Computed values

amorphous InGaZnO4 quenched at 3 K/ps, Zn atom (bonded to 4 O; 3.64 Å from the defect) at interstitial H (charge -1; as a hydroxyl; nearest metals Ga at 2.4 Å, Ga at 2.4 Å, Zn at 2.5 Å, In at 3.1 Å and In at 3.2 Å)
functional: DFT-r2SCAN
remark: such values missed their lab check; a learned potential made the glass; metals trap two of the electrons, and in HSE06 such forms are almost never as stable as charge +1; includes a lasting rearrangement of the glass
⁶⁷Zn quadrupolar coupling constant C_Q: 20.9 MHz
quadrupolar asymmetry parameter η_Q: 0.45

amorphous mixed oxide of indium, gallium and zinc in the atomic proportions 2:1:3, Zn atom (bonded to 4 O at 1.92 to 2.03 Å), quenched structure 2, no defects
functional: DFT-r2SCAN
remark: such values missed their lab check; a learned potential made the glass
⁶⁷Zn quadrupolar coupling constant C_Q: 14.2 MHz
quadrupolar asymmetry parameter η_Q: 0.62

amorphous In-Ga-Zn oxide (In:Ga:Zn = 5:1:6), Zn atom (bonded to 4 O; 3.62 Å from the defect) at an O vacancy (charge 0; the missing O was bonded to 2 In, 1 Ga and 1 Zn; nearest metals Ga at 1.6 Å, In at 1.8 Å, Zn at 2.3 Å, In at 2.7 Å and In at 3.5 Å)
functional: HSE06 on r2SCAN geometries
remark: such values missed their lab check; a learned potential made the glass
⁶⁷Zn quadrupolar coupling constant C_Q: -21.1 MHz

amorphous In-Ga-Zn oxide (In:Ga:Zn = 1:3:6), Zn atom (bonded to 4 O; 3.37 Å from the defect) at interstitial H (charge +1; as a hydroxyl; nearest metals Ga at 2.4 Å, Zn at 2.4 Å, Zn at 2.6 Å, Ga at 3.2 Å and Zn at 3.4 Å)
functional: LAK on r2SCAN geometries
remark: such values missed their lab check; a learned potential made the glass
⁶⁷Zn quadrupolar coupling constant C_Q: 19.4 MHz